With MACE-MPA-0 (machine-learned potential), we obtain for a neutral O vacancy defect (VO) (4-fold site) in ordered Na$_{0.5}$Li$_{0.5}$CuO$_{2}$ (space group P$\bar{1}$) (24-atom simulation cell, with respect to the elemental phases) a defect formation energy of 2.11 eV.
With PET-OMat-S (machine-learned potential), we obtain for TiCoNiAl (space group P4mm) a bulk modulus of 155 GPa.
Calculations on a Te-on-As substitution (TeAs) in ordered In$_{0.5}$Ga$_{0.5}$P$_{0.75}$As$_{0.25}$ (space group Cmm2) (site fraction 1/4) with r²SCAN yield a lattice constant a of 8.159 Å, a lattice constant b of 8.159 Å, a lattice constant c of 5.791 Å, a mean distance from the doped site to its 4 nearest neighbours of 2.772 Å and a change in volume per atom of 2.410 %.
Calculations on a neutral Pd vacancy (next to 6 In and 3 Lu) in LuPdIn (space group P31m) (27-atom cell, from the pure elements) with r²SCAN yield a defect formation energy of 1.45 eV.
Calculations on a sheet of WSSe (space group R3m) (1 monolayer) with WC yield a mean electron mass of 0.37 electron masses.
Calculations on a (100) slab of ordered Ta$_{0.5}$Nb$_{0.5}$P (space group Imm2) (t$_{film}$ = 8.3 Å) with PBE yield a mean distance to the nearest neighbour of 2.477 Å, a distance between the film's outermost nuclei of 6.692 Å and a shortest distance between two atoms of 2.385 Å.
Calculations on a (010) slab of ordered Sb$_{2}$Se$_{1.5}$Te$_{1.5}$ (space group C2/m) (t$_{film}$ = 8.3 Å) with HSE03 yield a theoretical band gap of 1.47 eV. Experiment gives bulk Sb2Se1.5Te1.5 (alloy) an optical gap of 0.09 eV (optical properties).
With r²SCAN, we obtain for ordered Hf$_{0.5}$Zr$_{0.5}$Cl$_{4}$ (space group P2) (remark: doubtful: it includes the strain energy of another functional's geometry) an energy of formation of -2.11 eV per atom.